We ran HSE06 hybrid DFT on neutral Sb on the S site in La4SSbSe2 [Imma, no. 74] (32 atoms per supercell) and found that its D(E) averaged from about 0.4 eV below to about 0.4 eV above EF is 0.402 states/eV per atom. We ran r²SCAN+D3(BJ)-ATM on P substituting for S (6-fold site) in Nb3S4 [P6_3/m, no. 176] (1 out of 16) and found that its substitutional energy is 0.74 eV. We ran r2SCAN meta-GGA on a (110)-oriented BaPt2Y surface [P4/mmm, no. 123] (5.0 Å thick layer) and found that its γ_surf is 0.73 J/m2. We ran HSE12 on a (100)-oriented GeLa2S5 surface [Pbam, no. 55] (7.7 Å thick layer) and found that its electron affinity is 5.21 eV. We ran HSE06 hybrid DFT on S substituting for O (4-fold site) in O12UY6 [R-3, no. 148] (1 out of 24) and found that its calculated widest band gap in the vicinity of the Fermi level is 2.715 eV and its calculated E_gap (HOMO-LUMO) is 2.715 eV. When neutral Se on the Te site (site 2 of 3) in Cd6S2SeTe3 [P3m1, no. 156] (36 atoms per supercell) is calculated with r²SCAN+rVV10, the calculated widest band gap in the vicinity of the Fermi level is 0.480 eV and the calculated E_gap (HOMO-LUMO) is 0.480 eV. We ran optPBE-vdW on the (110) surface of ZrW2MoN2 [P4mm] (8.5 Å film) (remark: doubtful: it includes the strain energy of another functional's geometry) and found that its γ_surf is 1.86 J/m2. We ran r²SCAN+D3(BJ) on a sheet of CdI2-type calcium iodide [P-3m1, no. 164] (2-layer slab) and found that its electron affinity is 2.74 eV. When a (311)-oriented L12 InNi3 surface (5.6 Å thick layer) is calculated with DFT (PBEsol), the ⟨dNN⟩ is 2.437 angstrom, the film thickness measured between the outermost atomic centers is 4.585 angstrom and the min. internuclear distance is 2.341 angstrom. When Bi2HfP2Ti3 [P3m1, no. 156] is calculated with r2SCAN meta-GGA, the average volume per atom is 19.4 Å³ per atom. We ran r²SCAN+D3(BJ) on a (10-10)-oriented Bi2La6Zn surface [P-62m, no. 189] (15.0 Å thick layer) and found that its WF is 2.79 eV. We ran SOGGA on Fe6Co5Ni [P-3m1] (remark: doubtful: it includes the strain energy of another functional's geometry) and found that its formation energy from the elements is 0.00 eV atom⁻¹. We ran EV93 on the (10-10) surface of Sc2S3 [R-3c] (7.4 Å film) and found that its electron affinity is 4.14 eV. We ran r2SCAN meta-GGA on Au2HfHgLi2 [Cm, no. 8] and found that its calculated VBM–CBM gap is 0.00 eV. We ran r2SCAN meta-GGA on the neutral P vacancy in La2N6P2Sr [P-1, no. 2] (33 atoms per supercell) and found that its mean outward displacement of first-shell atoms from the defect site is -0.161 angstrom and its max. displacement of host atoms is 2.073 angstrom. When Nb substituting for Ta (next to 13 Ta and 1 Te) in a sheet of Ta5Te2 (1 out of 20) is calculated with DFT (PBEsol), the D(E) averaged from about 0.4 eV below to about 0.4 eV above EF is 0.716 states/eV per atom. We ran r²SCAN+rVV10 on a (101)-oriented FeHf4Si surface [P4/mcc, no. 124] (6.1 Å thick layer) and found that its D(E) averaged from about 0.2 eV below to about 0.2 eV above EF is 1.022 states/eV per atom. We ran PET-MAD-S 1.6 (machine-learned potential) on Mo3Nb2Ta [Amm2, no. 38] and found that its formation energy from the elements is -0.07 eV atom⁻¹. When the neutral Al vacancy in AlPd3 [I4/mcm, no. 140] (32 atoms per supercell) is calculated with DFT (PBEsol), the D(E) averaged from about 0.4 eV below to about 0.4 eV above EF is 0.681 states/eV per atom. When In substituting for Tl in AgCl6Li2Tl [R3, no. 146] (1 out of 4) is calculated with OFR2 (remark: doubtful: it includes the strain energy of another functional's geometry), the substitutional energy is -1.83 eV. When the (110) surface of Sc2CoAs [Amm2] (7.8 Å film) is calculated with DFT-LDA (remark: doubtful: it includes the strain energy of another functional's geometry), the γ_surf is 1.38 J/m2. We ran SCAN on a sheet of HfZrS6 (remark: doubtful) and found that its electron affinity is 4.85 eV. When Mo10Ta2TiW3 [Pmmm, no. 47] is calculated with MS1 (remark: doubtful: it includes the strain energy of another functional's geometry), the formation energy from the elements is -0.11 eV atom⁻¹. We ran DFT (PBEsol) on ordered HgSe0.75S0.25 [Cm, no. 8] and found that its average volume per atom is 28.0 Å³ per atom. We ran vdW-DF-C09 on a neutral Rh-on-S antisite (site 2 of 4) in kingstonite (Rh3S4) [C2/m] (42-atom cell, S-rich) (remark: doubtful: it includes the strain energy of another functional's geometry) and found that its E_form is 6.12 eV. When lanthanum yttrium oxide [R-3, no. 148] is calculated with MACE-MPA-0 (machine-learned potential), the Voigt–Reuss–Hill shear modulus is 47.30 GPa, the Young's modulus (Voigt–Reuss–Hill average) is 125.0 GPa, the C11 is 213.2 GPa, the C12 is 111.2 GPa, the C13 is 75.78 GPa and the C33 is 138.0 GPa. When Cl substituting for N in NSSc4 [C2/m, no. 12] (1 out of 6) is calculated with r2SCAN meta-GGA, the substitutional energy is 1.64 eV. We ran r²SCAN+D3(BJ) on Si substituting for Ga (site 2 of 4) in Ga4In4SeTe7 [Pm, no. 6] (1 out of 8) (remark: doubtful) and found that its substitutional energy is 1.78 eV. When Cs substituting for Ba in BaCrS2 [P4/nmm, no. 129] (1 out of 8) is calculated with HSE06 hybrid DFT, the substitutional energy is 2.71 eV. We ran HISS on Zr substituting for Bi (site 1 of 2) in Bi2Ca2O7 [Imma, no. 74] (1 out of 8) and found that its calculated widest band gap in the vicinity of the Fermi level is 1.264 eV, its calculated E_gap (HOMO-LUMO) is 0.620 eV, its net magnetic moment of the simulation cell (spin only) is 1 μ_B and its maximum site-projected spin moment is 0.445 μ_B. When Sc2IrCoGa4 [Amm2] is calculated with DFT (PBEsol) (remark: without LO-TO splitting), the ω_max(Γ) is 254 cm⁻¹. When Cu2NPZr6 [C2/m, no. 12] is calculated with r2SCAN meta-GGA, the density ρ is 6.608 g/cm³, the ⟨dNN⟩ is 2.435 angstrom, the lattice parameter along the a axis is 11.31 angstrom, the unit-cell edge length b is 3.461 angstrom, the length of lattice vector c is 9.236 angstrom and the angle between the a and c axes of the conventional cell is 90.40 °.